Task: estimate the LDA+SOC result for ScHfCu4 (P4/mmm).
Answer: average DOS within approximately ±0.2 eV of the Fermi level 0.451 states/eV per atom

Q: What does r2SCAN meta-GGA give for CuRhIr2 (I-4m2) (same cell size and shape as Ir2RhPt)?
A: The average DOS within approximately ±0.2 eV of the Fermi level is 1.048 states/eV per atom, the mean Fermi speed is 3.609 10⁵ m/s, the intraband plasma frequency ωp (isotropic average) is 5.630 eV, the in-plane Drude plasma frequency is 6.482 eV, the c-axis Drude plasma frequency is 3.326 eV and the ρ0λ averaged over transport directions is 7.116 10⁻¹⁶ Ω m².

Q: What does DFT-LDA give for ScHfZr2N (P4/mmm)?
A: The average DOS within approximately ±0.2 eV of the Fermi level is 0.963 states/eV per atom.

Task: estimate the HSE06 hybrid DFT result for Zn2PdNiAs2 (P-4m2) (+1.5% [100] uniaxial strain, lateral dimensions fixed).
Answer: average DOS within approximately ±0.2 eV of the Fermi level 0.215 states/eV per atom, E(ε) − E(0) 1.709 meV atom⁻¹ and σ_uniaxial (tensile > 0) 2.287 GPa

Task: estimate the LDA (VWN)+SOC result for Ni3Cd2Si (R-3m).
Answer: average DOS within approximately ±0.2 eV of the Fermi level 0.403 states/eV per atom

Q: What does TASK give for AlIn3NSb3 (Cm)?
A: The average DOS within approximately ±0.2 eV of the Fermi level is 0.269 states/eV per atom.

Task: estimate the DFT-LDA result for W2AlTa (Fm-3m).
Answer: average DOS within approximately ±0.2 eV of the Fermi level 0.881 states/eV per atom and mean Fermi speed 4.535 10⁵ m/s

Task: estimate the DFT-LDA result for Co3ScC (Pm-3m) (same cell size and shape as ScRh3C).
Answer: average DOS within approximately ±0.2 eV of the Fermi level 0.679 states/eV per atom and maximum atom-resolved spin moment 0.000 μB

Q: What does HSE06 hybrid DFT give for Ga2SrBaGe2 (P4mm)?
A: The average DOS within approximately ±0.2 eV of the Fermi level is 0.283 states/eV per atom.

Task: estimate the DFT (PBEsol) result for NbZr2C (Cmcm).
Answer: average DOS within approximately ±0.2 eV of the Fermi level 0.836 states/eV per atom

Task: estimate the DFT-LDA result for Ga4N3As (P3m1) (uniaxial [1-100] strain of -1.5%).
Answer: average DOS within approximately ±0.2 eV of the Fermi level 0.120 states/eV per atom

Q: What does DFT-LDA give for B1 chromium monocarbide?
A: The average DOS within approximately ±0.2 eV of the Fermi level is 1.029 states/eV per atom, the mean Fermi speed is 3.249 10⁵ m/s and the maximum atom-resolved spin moment is 0.000 μB.

Q: What does HSE06 hybrid DFT give for LaY2In (P4/mmm)?
A: The average DOS within approximately ±0.2 eV of the Fermi level is 0.896 states/eV per atom and the mean Fermi speed is 3.072 10⁵ m/s.

Task: estimate the SCAN result for CuTiZr2 (P4/mmm) (under biaxial strain of +1% in the (100) plane).
Answer: average DOS within approximately ±0.2 eV of the Fermi level 0.764 states/eV per atom and mean Fermi speed 2.931 10⁵ m/s

Task: estimate the optPBE-vdW result for CoGe2 (Pnnm).
Answer: average DOS within approximately ±0.2 eV of the Fermi level 0.565 states/eV per atom

Q: What does r2SCAN meta-GGA give for SnGaYZn (Pmmm)?
A: The average DOS within approximately ±0.2 eV of the Fermi level is 0.421 states/eV per atom, the intraband plasma frequency ωp (isotropic average) is 6.682 eV and the ρ0λ averaged over transport directions is 11.03 10⁻¹⁶ Ω m².

Q: What does vdW-DF-C09 give for CuCdLaCa (F-43m)?
A: The average DOS within approximately ±0.2 eV of the Fermi level is 0.717 states/eV per atom and the mean Fermi speed is 3.942 10⁵ m/s.

Task: estimate the DFT (PBEsol) result for CuAl (P6/mmm) (+2.4% [1-100] uniaxial strain, lateral dimensions fixed).
Answer: average DOS within approximately ±0.2 eV of the Fermi level 0.310 states/eV per atom and σ_uniaxial (tensile > 0) 4.456 GPa

Task: estimate the DFT (PBEsol) result for NbSc2B6 (P6/mmm).
Answer: average DOS within approximately ±0.2 eV of the Fermi level 0.175 states/eV per atom, arithmetic mean of the Voigt and Reuss shear moduli 242.3 GPa, aggregate Young's modulus Y (VRH) 541.8 GPa, single-crystal elastic constant C11 593.0 GPa, single-crystal elastic constant C12 49.62 GPa and single-crystal elastic constant C13 105.2 GPa

Task: estimate the PBEsol+SOC result for AgRh2Ru (P3m1).
Answer: average DOS within approximately ±0.2 eV of the Fermi level 1.376 states/eV per atom

Q: What does HSE06 hybrid DFT give for HfSnSe2Te2 (C2/m)?
A: The average DOS within approximately ±0.2 eV of the Fermi level is 0.312 states/eV per atom.

Task: estimate the r2SCAN+SOC result for Nb4CN3 (P2/m).
Answer: average DOS within approximately ±0.2 eV of the Fermi level 0.329 states/eV per atom

Q: What does revTPSS give for Pt5In (P-62m)?
A: The average DOS within approximately ±0.2 eV of the Fermi level is 1.045 states/eV per atom.

Task: estimate the v2-sregTM result for InLa2Si (P4/mmm) (same cell size and shape as La2InGa).
Answer: average DOS within approximately ±0.2 eV of the Fermi level 0.956 states/eV per atom